Simulation summary

## β-phase ZrF4(100) with a single added ZrF4 unit, ligand transfer F* + NbCl5 → Cl* + NbFCl4, which hands Cl to the added Zr atom (originally bonded to 6 F), simulation cell with a 1.54 nm² cross-section parallel to the surface
r²SCAN+rVV10 results
Bader charge of the reacting Zr at the TS: 2.80 e
Bader charge of the reacting F at the TS: -0.72 e
Bader charge of the reacting Nb at the TS: 2.50 e
Bader charge of the reacting Cl at the TS: -0.63 e